Computed values

Task: estimate the DFT (r2SCAN) result for a Ga atom (bonded to 4 O; 2.88 Å from the defect) at an O vacancy holding one H (charge +1; as H on metal; the missing O was bonded to 1 In and 2 Ga; nearest metals Ga at 1.9 Å, In at 2.5 Å, Ga at 2.9 Å, Ga at 2.9 Å and Ga at 3.3 Å) in a-In–Ga–Zn–O with cation ratio In:Ga:Zn = 1:4:1 (remark: such values missed their lab check; a learned potential made the glass).
Answer: quadrupole coupling C_Q of ⁷¹Ga -11.4 MHz and field-gradient asymmetry η 0.64

Q: What does DFT (r2SCAN) give for a Ga atom (bonded to 4 O; 3.94 Å from the defect) at interstitial H (charge -1; as H on metal; nearest metals Ga at 1.8 Å, In at 2.0 Å, In at 2.7 Å, In at 3.0 Å and Ga at 3.0 Å) in a-In–Ga–Zn–O with cation ratio In:Ga:Zn = 2:2:1 (remark: such values missed their lab check; a learned potential made the glass; usually not the lowest form at this charge)?
A: The quadrupole coupling C_Q of ⁷¹Ga is 12.4 MHz and the field-gradient asymmetry η is 0.69.

Task: estimate the HSE06 on r2SCAN geometries result for a Ga atom (bonded to 4 O; 3.84 Å from the defect) at an O vacancy holding one H (charge -1; as H on metal; the missing O was bonded to 3 Ga; nearest metals Ga at 1.8 Å, Ga at 1.9 Å, Ga at 2.4 Å, Ga at 3.3 Å and Ga at 3.6 Å) in amorphous Ga2O3 (remark: such values missed their lab check; a learned potential made the glass; metals trap two of the electrons, and in HSE06 such forms are almost never as stable as charge +1).
Answer: quadrupole coupling C_Q of ⁷¹Ga 9.4 MHz

Task: estimate the HSE06 on r2SCAN geometries result for a Ga atom (bonded to 5 O; 3.87 Å from the defect) at an O vacancy holding one H (charge +1; as H on metal; the missing O was bonded to 1 In and 2 Ga; nearest metals Ga at 1.9 Å, In at 2.0 Å, Ga at 2.9 Å, In at 3.1 Å and Zn at 3.3 Å) in a-In–Ga–Zn–O with cation ratio In:Ga:Zn = 1:2:1 (remark: such values missed their lab check; a learned potential made the glass; includes a lasting rearrangement of the glass).
Answer: quadrupole coupling C_Q of ⁷¹Ga 24.1 MHz

Q: What does LAK on r2SCAN geometries give for a Ga atom (bonded to 4 O; 3.29 Å from the defect) at an O vacancy (charge 0; the missing O was bonded to 1 In, 1 Ga and 1 Zn; nearest metals Ga at 1.5 Å, Zn at 1.7 Å, In at 2.1 Å, Ga at 2.8 Å and Ga at 3.3 Å) in InGaZnO4 (amorphous, low density, 5.53 g/cm³) (remark: such values missed their lab check; a learned potential made the glass)?
A: The quadrupole coupling C_Q of ⁷¹Ga is 13.7 MHz.

Task: estimate the LAK on r2SCAN geometries result for a Ga atom (bonded to 4 O; to 5 O without the defect; 2.38 Å from the defect) at an O vacancy holding one H (charge +1; as H on metal; the missing O was bonded to 2 In and 2 Ga; nearest metals Ga at 2.1 Å, In at 2.2 Å, In at 2.2 Å, Ga at 2.4 Å and In at 3.5 Å) in amorphous In-Ga-Zn oxide (In:Ga:Zn = 3:2:1) (remark: such values missed their lab check; a learned potential made the glass).
Answer: quadrupole coupling C_Q of ⁷¹Ga 27.1 MHz

Task: estimate the HSE06 on r2SCAN geometries result for a Ga atom (bonded to 4 O; 3.82 Å from the defect) at an O vacancy (charge 0; the missing O was bonded to 3 In; nearest metals In at 1.3 Å, In at 1.9 Å, In at 2.6 Å, In at 3.6 Å and Zn at 3.8 Å) in amorphous In-Ga-Zn oxide (In:Ga:Zn = 3:1:2) (remark: such values missed their lab check; a learned potential made the glass).
Answer: quadrupole coupling C_Q of ⁷¹Ga 13.5 MHz

Task: estimate the DFT (r2SCAN) result for a Ga atom (bonded to 4 O; 3.73 Å from the defect) at an O vacancy (charge 0; the missing O was bonded to 3 Ga; nearest metals Ga at 1.5 Å, Ga at 1.9 Å, Ga at 2.5 Å, Ga at 3.1 Å and Ga at 3.5 Å) in a-Ga-Zn-O (cation ratio Ga:Zn = 5:1) (remark: such values missed their lab check; a learned potential made the glass).
Answer: quadrupole coupling C_Q of ⁷¹Ga -4.7 MHz and field-gradient asymmetry η 0.80

Task: estimate the LAK on r2SCAN geometries result for a Ga atom (bonded to 4 O; 3.43 Å from the defect) at interstitial H (charge -1; as H on metal; nearest metals Zn at 1.7 Å, Ga at 1.7 Å, Zn at 2.9 Å, Zn at 3.0 Å and In at 3.3 Å) in a-In–Ga–Zn–O with cation ratio In:Ga:Zn = 1:1:2 (remark: such values missed their lab check; a learned potential made the glass; usually not the lowest form at this charge; includes a lasting rearrangement of the glass).
Answer: quadrupole coupling C_Q of ⁷¹Ga 13.4 MHz

Q: What does DFT (r2SCAN) give for a Ga atom (bonded to 5 O; 2.38 Å from the defect) at interstitial H (charge -1; as a hydroxyl; nearest metals Zn at 2.3 Å, Ga at 2.4 Å, In at 2.6 Å, In at 2.6 Å and In at 2.9 Å) in amorphous In-Ga-Zn oxide (In:Ga:Zn = 10:1:1) (remark: such values missed their lab check; a learned potential made the glass; it may ionize in a larger cell; metals trap two of the electrons, and in HSE06 such forms are almost never as stable as charge +1; includes a lasting rearrangement of the glass)?
A: The quadrupole coupling C_Q of ⁷¹Ga is -8.6 MHz and the field-gradient asymmetry η is 0.59.

Task: estimate the HSE06 on r2SCAN geometries result for a Ga atom (bonded to 4 O; 3.48 Å from the defect) (the higher in coupling of 2 such) at interstitial H (charge +1; as a hydroxyl; nearest metals Zn at 2.3 Å, Zn at 2.3 Å, In at 2.6 Å, Ga at 2.8 Å and In at 3.0 Å) in amorphous In-Ga-Zn oxide (In:Ga:Zn = 2:1:1) (remark: such values missed their lab check; a learned potential made the glass).
Answer: quadrupole coupling C_Q of ⁷¹Ga 7.6 MHz

Q: What does DFT (r2SCAN) give for a Ga atom (bonded to 4 O; 3.09 Å from the defect) at an O vacancy (charge 0; the missing O was bonded to 2 Ga and 1 Zn; nearest metals Ga at 1.3 Å, Ga at 1.7 Å, Zn at 2.3 Å, Ga at 3.1 Å and Zn at 3.1 Å) in a-In–Ga–Zn–O with cation ratio In:Ga:Zn = 1:3:6 (remark: such values missed their lab check; a learned potential made the glass)?
A: The quadrupole coupling C_Q of ⁷¹Ga is -14.7 MHz and the field-gradient asymmetry η is 0.35.

Q: What does LAK on r2SCAN geometries give for a Ga atom (bonded to 4 O; 2.96 Å from the defect) at an O vacancy (charge +2; the missing O was bonded to 2 Ga and 2 Zn; nearest metals Ga at 2.1 Å, Zn at 2.4 Å, Zn at 2.8 Å, Ga at 3.0 Å and Zn at 3.4 Å) in a-Ga-Zn-O (cation ratio Ga:Zn = 1:2) (remark: such values missed their lab check; a learned potential made the glass; includes a lasting rearrangement of the glass; the sign means little, as η is near 1)?
A: The quadrupole coupling C_Q of ⁷¹Ga is 32.1 MHz.

Task: estimate the LAK on r2SCAN geometries result for a Ga atom (bonded to 5 O at 1.84 to 2.18 Å) in amorphous In-Ga-Zn oxide (In:Ga:Zn = 2:3:1) (defect-free, quenched sample 1) (remark: such values missed their lab check; a learned potential made the glass).
Answer: quadrupole coupling C_Q of ⁷¹Ga -17.1 MHz

Task: estimate the DFT (r2SCAN) result for a Ga atom (bonded to 4 O; 3.34 Å from the defect) at interstitial H (charge +1; as a hydroxyl; nearest metals In at 2.6 Å, In at 2.7 Å, Ga at 2.8 Å, In at 2.8 Å and Ga at 2.9 Å) in a-In-Ga-O (cation ratio In:Ga = 1:1) (remark: such values missed their lab check; a learned potential made the glass).
Answer: quadrupole coupling C_Q of ⁷¹Ga -10.1 MHz and field-gradient asymmetry η 0.35

Q: What does HSE06 on r2SCAN geometries give for a Ga atom (bonded to 4 O; to 5 O without the defect; 2.92 Å from the defect) at an O vacancy (charge +2; the missing O was bonded to 3 In and 1 Ga; nearest metals In at 2.0 Å, In at 2.4 Å, In at 2.7 Å, Ga at 2.9 Å and In at 3.2 Å) in a-In–Ga–Zn–O with cation ratio In:Ga:Zn = 4:2:3 (remark: such values missed their lab check; a learned potential made the glass; the sign means little, as η is near 1)?
A: The quadrupole coupling C_Q of ⁷¹Ga is -14.7 MHz.